Simulation summary

Mg2VO4 [I41/amd, No. 141]
functional: r2SCAN+U
enthalpy of formation: -2.79 eV per atom

CoAl2 [Fm-3m, No. 225]
functional: GGA-PBEsol
enthalpy of formation: -0.28 eV per atom

SrTiN2 [P4/nmm, No. 129]
functional: r²SCAN
enthalpy of formation: -1.61 eV per atom

BeSi2O5 [Ccc2, No. 37]
functional: r²SCAN
enthalpy of formation: -2.99 eV per atom

B6TeO12 [R-3, No. 148]
functional: HSE
enthalpy of formation: -2.08 eV per atom

Ag2CdSiTe4 [I-42m, No. 121]
functional: r2SCAN+rVV10
enthalpy of formation: -0.18 eV per atom

CaHf3S6 [C2/m, No. 12]
functional: GGA-PBEsol
enthalpy of formation: -1.76 eV per atom

Cd3Ga2Ti3O12 [P1, No. 1]
functional: r2SCANh
enthalpy of formation: -2.38 eV per atom

Cs3NiO2(O2) [P-1, No. 2]
functional: r2SCAN+U
enthalpy of formation: -1.21 eV per atom

LuAlTeO6 [P312]
functional: r²SCAN
enthalpy of formation: -2.57 eV per atom

CdZnAs4 [F222]
functional: r2SCAN+rVV10
enthalpy of formation: -0.14 eV per atom

BaPd [Fm-3m, No. 225]
functional: r²SCAN
enthalpy of formation: -0.46 eV per atom

Pt4AsTe2 [R3m, No. 160]
functional: r2SCAN+D4
enthalpy of formation: -0.29 eV per atom

Li6MoO6 [R-3, No. 148]
functional: r²SCAN
enthalpy of formation: -2.21 eV per atom

Na2Zn3Ge3P4S4 [P-4]
functional: HSE
enthalpy of formation: -0.57 eV per atom

CdZn2Sb3 [Pnnm, No. 58]
functional: r²SCAN
enthalpy of formation: -0.07 eV per atom

ScSe [P63/mmc, No. 194]
functional: r²SCAN
enthalpy of formation: -1.81 eV per atom

kesterite-type Cu2MgSnSe4
functional: r²SCAN
enthalpy of formation: -0.61 eV per atom

Y6Al2O [Fm-3m, No. 225]
functional: GGA-PBEsol
enthalpy of formation: -0.85 eV per atom

NaPb2LaSnSe5 [Cm, No. 8]
functional: SCAN
enthalpy of formation: -1.08 eV per atom

KPbTiTaO6 [P4/mmm, No. 123]
functional: r²SCAN
enthalpy of formation: -2.72 eV per atom

B3ON2H [Cm]
functional: r2SCAN+rVV10
enthalpy of formation: -1.37 eV per atom

LiMg4Pd4GeSb3 [Pmm2, No. 25]
functional: r2SCAN+rVV10
enthalpy of formation: -0.62 eV per atom

Ca3BSb [Pm-3m]
functional: r²SCAN
enthalpy of formation: -0.34 eV per atom